hybrid DFT (HSE06) run on monoclinic hafnium(IV) oxide (P2₁/c), barium–fluorine complex (BaHf–FO), 3-fold Hf-coordinated O site, mean distance 2.08 Å, total magnetic moment 1 μB for q = +2 and 0 μB for q = +1 (remark: such values missed their lab check) finished: effective phonon frequency ħΩ for charge state +2 in the +2/+1 configuration coordinate diagram = 25 meV, reorganisation energy λ for q = +1, starting at the q = +2 equilibrium geometry = 1.52 eV, S_HR in charge state +1, from the geometry of charge state +2 = 47, effective phonon frequency ħΩ for charge state +1 in the +2/+1 configuration coordinate diagram = 29 meV, photoluminescence linewidth at 0 K for recombination of a conduction-band electron with the defect in charge state +2 = 0.59 eV
HISS run on wurtzite zinc monoxide, nitrogen–vacancy complex (NO–VZn), M_tot = 1 μ_B at q = +2, M_tot = 2 μ_B at q = +1 (remark: one charge is never the lowest (negative U); the same atoms are lower as another defect; it has rearranged away from the named sites; one vibration describes it poorly; such values missed their lab check) finished: effective phonon frequency ħΩ for charge state +2 in the +2/+1 configuration coordinate diagram = 65 meV, effective phonon frequency ħΩ for charge state +1 in the +2/+1 configuration coordinate diagram = 26 meV
DFT (r2SCAN) run on monoclinic ZrO2 (P21/c), Cu on Zr's site, net spin 1 μB at charge 0 and 0 μB at charge -1 (remark: the spin is unsure; such values missed their lab check) finished: effective phonon frequency ħΩ for charge state 0 in the 0/-1 configuration coordinate diagram = 32 meV, reorganisation energy λ for q = -1, starting at the q = 0 equilibrium geometry = 1.26 eV, S_HR in charge state -1, from the geometry of charge state 0 = 31, effective phonon frequency ħΩ for charge state -1 in the 0/-1 configuration coordinate diagram = 36 meV, photoluminescence linewidth at 0 K for recombination of a conduction-band electron with the defect in charge state 0 = 0.57 eV